DFT results

* bare TiSi2 (001) substrate (C54 phase), surface Ti atom (bonded to 7 Si, and to F and 2 C of the adsorbate; 0.2 Å above the adsorbate-free surface's top heavy atom) beside reacted hexafluorobutadiene (split into C4F3 (on Si and Ti) and 3 × F (on Ti)), coverage 0.64 × 10¹⁴ cm⁻²: r2SCAN ΔSCF on r2SCAN+rVV10 geometries (remark: its lab check passed, but had no case like this; the thin slab distorts; the surface is metastable, as it has a lower form; other products may be lower) XPS chemical shift of Ti 2p3/2 from the substrate component 1.17 eV, Ti 2p3/2 CLS in the initial-state approximation, relative to the substrate peak 1.45 eV, core-hole screening contribution to the Ti 2p3/2 BE shift relative to the substrate signal -0.28 eV
* elementary step CHCHCHC* + * → CCHCHC* + H* on Ir(211): RPBE//rev-vdW-DF2 (remark: not checked against measurements) ΔE_rxn (species adsorbed separately) -0.05 eV
* the aqueous oxidation of the Si-Ge bond of SiH2(GeH3)-GeH3 (a cluster model of SiGe) by H2O2 with HCl, 3 further explicit waters, etchant at 1 mol/L, its parts already together, one-step oxidation: ωB97M-V/SMD//B3LYP-D4 (remark: this method missed its lab check; ωB97M-V's barriers for Ge and SiGe are far above those from measured etch rates) gas-phase electronic energy term in the Gibbs free energy barrier ΔG‡ at 25 °C 76.5 kJ/mol, continuum solvation contribution to the Gibbs energy of activation at 25 °C 19.0 kJ/mol, zero-point energy contribution to the Gibbs free energy of activation at 25 °C -4.4 kJ/mol, thermal enthalpy correction to ΔG‡ (excluding ZPE) at 25 °C 2.6 kJ/mol, entropic barrier −TΔS‡ at 25 °C 45.8 kJ/mol
* 4H-silicon carbide [P6_3mc, hexagonal], substitutional Be on the C site (BeC), 4H polytype, Be displaced from the quasi-cubic C site into a vacancy-interstitial-like configuration, q = +4: HSE06 (remark: from a small supercell, whose images affect the defect strongly) Be self-force constant along the softest principal axis 9.0 eV/Å², on-site force constant of Be along the intermediate principal axis 13.3 eV/Å², on-site IFC of Be (stiffest axis) 13.5 eV/Å²
* gas-phase dissociative electron attachment e⁻ + Ta(NtBu)Br2 → Ta(NtBu)Br + Br⁻: B2GP-PLYP-D3(BJ)//ωB97X-D3(BJ) (remark: not checked against measurements; a ground state's spin is unsure) thermodynamic threshold energy at 0 K 1.52 eV
* amorphous In-Zn oxide (In:Zn = 1:3), Zn atom (bonded to 4 O at 1.97 to 2.04 Å), defect-free, quenched sample 1: LAK on r2SCAN geometries (remark: such values missed their lab check; a learned potential made the glass; the sign means little, as η is near 1) C_Q (e²qQ/h) of ⁶⁷Zn 14.3 MHz
* S loss from TaS2⁺ to give TaS⁺ in the gas phase: ωB97M-V//ωB97X-D3(BJ) (remark: not checked against measurements; a ground state's spin is unsure) dissociation energy D_0 4.45 eV
* bare Ru(0001), reaction CoCp(CO)2 → C7H4CoO2* + H* (by C-H scission; CoCp(CO)2 = dicarbonyl(cyclopentadienyl)cobalt) at a full inhibitor layer of butanethiol (bound by BuSH → C4H9S* + ½ H2; 5.7 per nm²), less one molecule per cell,, 1.57 nm² cell, gas at 10 Pa: transition-state theory on optB88-vdW//r2SCAN+rVV10 (remark: not checked against measurements; assumes that the H is carried off; with estimated vibrations) log10 of the net rate per site in s⁻¹ at 150 °C, ignoring competing reactions -3.8, log10 of the net rate per site in s⁻¹ at 250 °C, ignoring competing reactions -3.4, log10 of the net rate per site in s⁻¹ at 350 °C, ignoring competing reactions -3.1